Crystal & Symmetry & Case & Method & Remark & Result \\
\hline
WNbSrO6 & P4/nmm & - & r2SCAN & - & density 6.33 g/cm3; energy relative to competing phases 39 meV/atom; crystal binding energy relative to isolated atoms 6.53 eV/atom; DOS(EF) 0.22 per eV per atom \\
Co3Mn2CrB3 & Pmma & (1 0 0) facet & r2SCAN & - & work function φ 4.35 eV \\
CoIn2Te4 & P-3m1 & - & r2SCAN+rVV10 & - & bulk modulus 30 GPa \\
Ga2IrO6 & P321 & - & r2SCAN & - & highest magnetic moment on any atom 1.04 μB; μ_0M_s 0.00 T; energetic preference for ferromagnetism over the lowest-lying alternative ordering -88 meV per magnetic atom \\
In2PdSe4 & P-3m1 & - & r2SCAN+rVV10 & - & heat of formation -0.52 eV/atom \\
Nb2Ag2S5 & Pnma & - & r2SCAN+rVV10 & - & V/N 18.6 A^3/atom \\
PdVGe2 & P21/m & - & r2SCAN & - & shear modulus μ 65 GPa; Young modulus 166 GPa \\
Ti3AlYCa3O12 & P1 & (-1 1 2) facet & r2SCAN & - & E_surf 1.37 J/m2 \\
BiAuKRb & Pnma & - & r2SCAN+rVV10 & - & net magnetization 0.00 μB/atom \\
Ge2RuO6 & Pbcn & - & r2SCAN & - & density 6.57 g/cm3; crystal binding energy relative to isolated atoms 4.99 eV/atom \\
Ir3Mn & Pm-3m & - & r2SCAN & - & V/N 13.9 A^3/atom \\
GeSi2P4 & C2 & - & r2SCAN+rVV10 & - & V/N 19.4 A^3/atom \\
Zn2Ge5N4H8S10 & I-4 & (1 0 0) facet & r2SCAN & perhaps lowered by a distortion & E_surf 0.21 J/m2 \\
La2SiO4 & P21/c & - & r2SCAN & - & calculated band gap 0.00 eV \\
RuCaGe2 & P21/m & spin-unpolarized & r2SCAN & - & density 6.01 g/cm3; crystal binding energy relative to isolated atoms 4.57 eV/atom; DOS(EF) 0.409 per eV per atom \\
TaAl2O5 & R-3m & - & r2SCAN & - & V/N 11.8 A^3/atom \\